When Rb<sub>4</sub>OBrCl (space group Cmcm) is calculated with DFT (r2SCAN), the r²SCAN energy gap without spin-orbit interaction is 0.89 eV.

We ran r2SCAN shifted to the HSE06 gap on K<sub>3</sub>PdIn<sub>2</sub>O<sub>6</sub> (space group C2/m) and found that its refractive index at 589 nm nearly normal to the ab plane is 1.99, its index of refraction for b-polarized light (589 nm) is 2.19 and its RI at 589 nm (vibration direction 8° from a) is 2.21.

When xenon(II) fluoride (XeF<sub>2</sub>) (space group I4/mmm) is calculated with r2SCAN+rVV10 shifted to the HSE06 gap, the energy at which direct absorption first reaches 1 per micrometre is 4.73 eV, the calculated energy difference ΔE (absorption onset minus band gap) is 0.45 eV, the energy at which direct absorption first reaches 10 per micrometre is 6.43 eV, the 589 nm absorption coefficient due to k-conserving transitions is 0.00 per μm and the ideal solar cell efficiency for a 0.5 μm thick absorber with direct absorption only is 0.0 %.

When Sr<sub>2</sub>CoB<sub>10</sub> (space group Pbam) is calculated with DFT (r2SCAN), the electronic density of states at the Fermi level N(E<sub>F</sub>) is 0.025 per eV per atom.